Calculated properties

Compound	Case	Method	Remark	Result
gaseous MgCp(SMe)	name: (cyclopentadienyl)(methanethiolato)magnesium	G0W0@ωB97X-D3(BJ)//ωB97X-D3(BJ)	not checked against measurements	binding energy of occupied level 14, counted from the highest, with levels of like energy grouped 27.2 eV
gaseous InCl2(Me-amd)	name: dichloro(N,N'-dimethylacetamidinato)indium	G0W0@ωB97X-D3(BJ)//ωB97X-D3(BJ)	not checked against measurements	binding energy of occupied level 14, counted from the highest, with levels of like energy grouped 17.0 eV; binding energy of occupied level 15, counted from the highest, with levels of like energy grouped 18.1 eV; binding energy of occupied level 16, counted from the highest, with levels of like energy grouped 21.8 eV; binding energy of occupied level 17, counted from the highest, with levels of like energy grouped 23.4 eV; binding energy of occupied level 18, counted from the highest, with levels of like energy grouped 23.5 eV; binding energy of occupied level 19, counted from the highest, with levels of like energy grouped 24.5 eV
gaseous ZnCl(NMe2)	name: chloro(dimethylamido)zinc	G0W0@ωB97X-D3(BJ)//ωB97X-D3(BJ)	not checked against measurements	binding energy of occupied level 14, counted from the highest, with levels of like energy grouped 24.4 eV; binding energy of occupied level 15, counted from the highest, with levels of like energy grouped 27.4 eV